DFT results

With r2SCAN-D4/SMD//B3LYP-D4, we obtain for the Si-O bond-breaking step in wet etching of SiO2 (modeled by the Si(OH)3-OSiH3 cluster) by liquid water (no further explicit waters, etchant at 1 mol/L, associative path) (remark: this method missed its lab check; the change with temperature is unreliable) a log10 of the Eyring rate per bond in s⁻¹ (80 °C, in pure water) of -7.8 and a log10 of the Eyring rate per bond in s⁻¹ (160 °C, in pure water) of -5.0.
With RPBE//rev-vdW-DF2, we obtain for the elementary step CH2CN* + * → CHCN* + H* on Mo(110) (remark: not checked against measurements) a reaction energy (each species adsorbed separately) of -0.18 eV.
With r2SCAN+rVV10, we obtain for the band of the Si-H stretch of SiH bonded to three Si (one mode per cell) at the reacting site after the step GeH4(g) → GeH3* + H* (at two bonded surface atoms (bare Si and bare Si)) on Si(110) covered with hydrogen except at the reacting site (1.3 nm² per periodic cell) (remark: not checked against measurements; this method's intensities are noisy on Si and Ge, and weak ones by twofold or more; the product may have lower forms) an infrared intensity (per cell, field normal to the surface) of 7.3 km/mol.
Calculations on MoCl5 adsorbed on a full inhibitor layer of bis(dimethylamino)dimethylsilane (bound by SiMe2(NMe2)2 + H* → SiC4H12N* + C2H7N; 2.0 per nm²) on amorphous TiO2 with 4.1×10¹⁴ OH/cm² (1.46 nm² periodic slab, gas held at 10 Pa) with transition-state theory on r2SCAN+rVV10 (remark: not checked against measurements; one patch of a glass that a learned potential made; the adsorbed precursor is ionized, so this holds only at about one per cell; with estimated vibrations) yield a log10 of the equilibrium fractional coverage by the intact molecule, ignoring reactions (400 °C) of -6.7.
With RPBE on r2SCAN+rVV10 geometries, we obtain for one Ir atom on free-standing monolayer 1T-TiS2 with two S vacancies, one in each face and as close as they can be (remark: not checked against measurements; the empty opening is metastable; assumes that the spin changes freely) a barrier to pass through the sheet from where it lands of 0.91 eV and a barrier to pass through the sheet from its deepest site of 1.17 eV.
Calculations on N on O's site in amorphous In-Ga-Zn oxide (In:Ga:Zn = 4:2:3) (charge -1, as a nitride ion, with N bonded to Ga at 1.86 Å, Zn at 1.99 Å, In at 2.08 Å, In at 2.17 Å) with r2SCAN meta-GGA (remark: a learned potential made the glass) yield a highest harmonic wavenumber of the defect's atoms, with the host held of 753 cm-1 and a Bader charge of that N of -1.54 e.
Calculations on the model's 3 O atoms bonded to three Ga and one Si in the amorphous SiO2 in a stack of non-crystalline SiO2 on the (-201) plane of beta-phase Ga2O3 with PBEsol on HSE06 geometries (remark: atoms' shifts narrowly missed their lab check; one small model of the interface; includes this model's interface dipole) yield a mean initial-state O 1s binding-energy shift (relative to the mean line inside the β-Ga2O3) of 0.47 eV, a lowest initial-state O 1s binding-energy shift (relative to the mean line inside the β-Ga2O3) of 0.21 eV and a highest initial-state O 1s binding-energy shift (relative to the mean line inside the β-Ga2O3) of 0.76 eV.
Calculations on the initial uptake of (cyclopentadienyl)tris(dimethylamido)hafnium after the inhibitor acetic acid (100 Pa; a full layer wherever it stays) on bare W(110) versus amorphous SiO2 with 4.1 OH per nm² (precursor at 10 Pa) with transition-state theory on r2SCAN+rVV10 (no better than guessing on published processes) (remark: this method missed its lab check on sticking probabilities; first steps on ideal surfaces, not a film's selectivity; one patch of a glass that a learned potential made; the slab has a lower form; this approach missed its lab check on selectivity; uptake on SiO2 may be too low; uptake on W(110) is rough) yield a log10 of the uptake rate on W(110) over that on SiO2 (150 °C) of -43.0 and a log10 of the uptake rate on W(110) over that on SiO2 (250 °C) of -35.2.
With r2SCAN+rVV10, we obtain for C2H6 on hydroxylated wz-ZnO(10-10) (3.0 terminal OH, 3.0 bridging OH, 3.0 H2O per nm²) (intact molecule, surface coverage 0.75 nm^-2) a deformation energy of the surface of 0.00 eV, a deformation energy of the adsorbate of 0.00 eV, an interaction energy of the deformed adsorbate and surface of -0.30 eV and a nonlocal dispersion term of the adsorption energy of -0.20 eV.
With ωB97M-V/SMD//B3LYP-D4 with no outer waters, we obtain for aqueous [Pb(NH2OH)2(H2O)3]²⁺ (roughly square pyramidal, singlet, ligand bound by 1 O on N and 1 amine N, protonated at O on N and amine N; ligand, in any protonation state: hydroxylamine) a HOMO energy of -10.249 eV, a LUMO energy (may be a diffuse state) of 0.517 eV, a continuum solvation energy of -890.5 kJ/mol and a dipole moment (about the center of mass) of 8.99 D.
With PBE0-D3(BJ)//ωB97X-D3(BJ), we obtain for the gas-phase dissociative electron attachment e⁻ + Ti(SiMe3)Cl3 → Ti(SiMe3)Cl2 + Cl⁻ (remark: not checked against measurements) a thermochemical threshold energy at 0 K of 0.92 eV.
With TASK, we obtain for hydrogen interstitial near the interface between monoclinic HfO2(001) and amorphous SiO2 (0.5 Å inside a-SiO2 from interface 1, coordinated by 1 O (q = +1) or 2 Hf (q = -1)) (remark: one site in one model; a metastable level in HSE06; the H stays a proton, with its electrons on the stack's own atoms; the same calculation in HSE06 missed its lab check) a transition level above valence band of monoclinic HfO2 (+1/0) of 5.10 eV.